| Crystal | Space group | Theory | Result |
|---|---|---|---|
| In2CuSc | I4/mmm | r²SCAN | nearest-neighbour bond length d(Cu–In) 2.69 Å; nearest-neighbour bond length d(Sc–Cu) 2.84 Å; nearest-neighbour bond length d(Sc–In) 3.10 Å |
| cadmium telluride | P4_2/mnm | r²SCAN+rVV10 | nearest-neighbour bond length d(Cd–Te) 2.80 Å |
| NpTl2NaCl8 | P2/m | r²SCAN+rVV10 | nearest-neighbour bond length d(Np–Cl) 2.59 Å; nearest-neighbour bond length d(Na–Cl) 2.74 Å; nearest-neighbour bond length d(Tl–Cl) 2.80 Å |
| PaAg2Br8 | C2/m | r²SCAN+rVV10 | nearest-neighbour bond length d(Ag–Br) 2.56 Å; nearest-neighbour bond length d(Pa–Br) 2.70 Å |
| Tl3YSb2S6 | C2/m | r²SCAN+rVV10 | nearest-neighbour bond length d(Sb–S) 2.75 Å; nearest-neighbour bond length d(Y–S) 2.75 Å; nearest-neighbour bond length d(Tl–S) 3.18 Å |
| C12H12CoS | C2 | r²SCAN+rVV10 | nearest-neighbour bond length d(C–H) 1.08 Å; NN C–C separation 1.39 Å; nearest-neighbour bond length d(C–S) 1.78 Å; nearest-neighbour bond length d(Co–C) 2.02 Å |
| VK2I5 | C2 | r²SCAN+U+rVV10 | nearest-neighbour bond length d(V–I) 2.62 Å; nearest-neighbour bond length d(K–I) 3.46 Å |
| Sn7Pd2Ba3 | Cmmm | r²SCAN | nearest-neighbour bond length d(Pd–Sn) 2.70 Å; nearest-neighbour bond length d(Ba–Sn) 3.44 Å |
| Bi2NaRb5 | P6_3/mmc | r²SCAN+rVV10 | nearest-neighbour bond length d(Na–Bi) 2.95 Å; nearest-neighbour bond length d(Rb–Na) 3.72 Å; nearest-neighbour bond length d(Rb–Bi) 3.73 Å |
| Gd2O6S | C2/c | r²SCAN | nearest-neighbour bond length d(S–O) 1.47 Å; nearest-neighbour bond length d(Gd–O) 2.27 Å |
| LaCaSi2 | Pmc2_1 | r²SCAN | NN Si–Si separation 2.47 Å; nearest-neighbour bond length d(Ca–Si) 3.13 Å; nearest-neighbour bond length d(La–Si) 3.13 Å |
| columbite-(Mn) (manganese niobate) | - | r²SCAN+U | nearest-neighbour bond length d(Nb–O) 1.80 Å; nearest-neighbour bond length d(Mn–O) 2.14 Å |
| YSrSi3 | Cmcm | r²SCAN | NN Si–Si separation 2.31 Å; nearest-neighbour bond length d(Y–Si) 3.05 Å; nearest-neighbour bond length d(Sr–Si) 3.09 Å |
| FeCrV4 | P4/mmm | r²SCAN | nearest-neighbour bond length d(V–Cr) 2.52 Å; nearest-neighbour bond length d(V–Fe) 2.52 Å |
| C12H12F5NO4Ti | P-1 | r²SCAN+rVV10 | nearest-neighbour bond length d(H–C) 1.09 Å; nearest-neighbour bond length d(C–O) 1.31 Å; nearest-neighbour bond length d(C–F) 1.34 Å; nearest-neighbour bond length d(N–C) 1.47 Å; nearest-neighbour bond length d(Ti–O) 1.84 Å |
| PtCoZrMg | F-43m | r²SCAN | nearest-neighbour bond length d(Mg–Co) 2.77 Å; nearest-neighbour bond length d(Mg–Pt) 2.77 Å; nearest-neighbour bond length d(Zr–Co) 2.77 Å |
| TaCa2Na3S6 | C2/m | r²SCAN | nearest-neighbour bond length d(Ta–S) 2.47 Å; nearest-neighbour bond length d(Ca–S) 2.79 Å; nearest-neighbour bond length d(Na–S) 2.81 Å |
| C6H6Br2 | P3221 | r²SCAN+rVV10 | nearest-neighbour bond length d(C–H) 1.08 Å; NN Br–Br separation 2.36 Å |
| SnZrMg | Pnma | r²SCAN | nearest-neighbour bond length d(Mg–Sn) 2.76 Å; nearest-neighbour bond length d(Zr–Sn) 2.98 Å |
| AgPt6Ni | P4/mmm | r²SCAN | nearest-neighbour bond length d(Ni–Pt) 2.70 Å; NN Pt–Pt separation 2.70 Å; nearest-neighbour bond length d(Pt–Ag) 2.77 Å |
| Ag4Pd3Y2 | C2/m | r²SCAN | nearest-neighbour bond length d(Pd–Ag) 2.82 Å; nearest-neighbour bond length d(Y–Pd) 2.85 Å; NN Ag–Ag separation 2.87 Å |
| CeHf7O16 | P-1 | r²SCAN | nearest-neighbour bond length d(Hf–O) 2.02 Å; nearest-neighbour bond length d(Ce–O) 2.16 Å |
| CoMnC | P2_1/c | r²SCAN | nearest-neighbour bond length d(Co–C) 1.87 Å; nearest-neighbour bond length d(Mn–C) 1.96 Å |
| Mn2Co3IrGa2 | P-4m2 | r²SCAN | nearest-neighbour bond length d(Co–Ga) 2.47 Å; nearest-neighbour bond length d(Mn–Co) 2.47 Å; nearest-neighbour bond length d(Mn–Ir) 2.55 Å |